DFT results

Within LDA, D022 VAl3 (I4/mmm) (+3.6% biaxial strain in the (001) plane, other dimensions held) is found to have a N(E) within ~0.2 eV of EF of 0.277 states/eV per atom, a mean Fermi speed of 1.886 10⁵ m/s, a strain-induced change in total energy of 36.31 meV atom⁻¹ and a mean in-plane normal stress in the tension-positive convention of 10.58 GPa.
Within PBEsol, B2 NiAl (Pm-3m) (+1% uniaxial strain along [110]) is found to have a N(E) within ~0.2 eV of EF of 0.412 states/eV per atom, a mean Fermi speed of 7.060 10⁵ m/s, a strain-induced change in total energy of 0.968 meV atom⁻¹ and a stress along the uniaxial loading direction (positive for tension) of 2.619 GPa.
tetragonal intermetallic TiNbRu2 (P4/mmm) was studied in PBE, where its N(E) within ~0.2 eV of EF equals 0.748 states/eV per atom and its mean Fermi speed equals 3.540 10⁵ m/s.
CoFe2 (Fmmm) (-3% biaxial strain in the (001) plane, other dimensions held) was studied in r2SCAN, where its N(E) within ~0.2 eV of EF equals 0.413 states/eV per atom, its mean Fermi speed equals 5.461 10⁵ m/s, its spin polarization near the Fermi level equals -39.52 % and its maximum local spin moment equals 2.652 μ_B.
Within r2SCAN, tetragonal intermetallic CeAlSn (I41md) is found to have a N(E) within ~0.2 eV of EF of 1.716 states/eV per atom, a spin polarization near the Fermi level of 86.55 % and a maximum local spin moment of 0.957 μ_B.
MnP-type FeAs (Pnma) was studied in r2SCAN (remark: doubtful), where its N(E) within ~0.2 eV of EF equals 0.088 states/eV per atom.
Within r2SCAN, 1T-TiSe2 (P-3m1) is found to have a N(E) within ~0.2 eV of EF of 0.242 states/eV per atom and a mean Fermi speed of 3.952 10⁵ m/s.
tetragonal intermetallic LuTaPtZn (P4mm) (on the lattice of ScTaPtZn) was studied in r2SCAN, where its N(E) within ~0.2 eV of EF equals 0.603 states/eV per atom and its mean Fermi speed equals 4.262 10⁵ m/s.